DFT results

crystal & symmetry & case & method & remark & total spin moment ms of the cell [μB] & largest atomic spin magnetic moment [μB] \\
\hline
Fe5Si & P-3m1 & Al substituting for Si, 1 in 6 & PBEsol & - & 57.57 & 2.366 \\
Ca3SiO & No. 74 & Hf_Ca (10-fold site), site fraction 1/18 & PBEsol & doubtful & 0.476 & 0.101 \\
Mo2FeCsO8 & No. 147 & neutral Fe_Mo, calculated in a cell of 36 atoms & r2SCAN & not the ground state & 17 & 4.026 \\
3R-copper(I) aluminate & - & Be_Al, site fraction 1/7 & r2SCAN+D3(BJ)-ATM & - & 1 & 0.142 \\
TlKRb2Br4 & No. 10 & neutral V_Rb (site 2 of 2), calculated in a cell of 32 atoms & TASK & - & 1 & 0.057 \\
scheelite-type LuVO4 & I41/a & Ti substituting for V, 1 in 4 & WC & - & 0.997 & 0.139 \\
VNbO5 & No. 62 & Ge_O (site 3 of 4), site fraction 1/20 & PBEsol & doubtful: the moment doesn't fit the electron count, so bands are partly filled on this k-mesh & 1.567 & 0.670 \\
Al3Sr3Ge2SbO14 & No. 150 & Ag_Sr, site fraction 1/6 & r2SCAN & - & 1 & 0.404 \\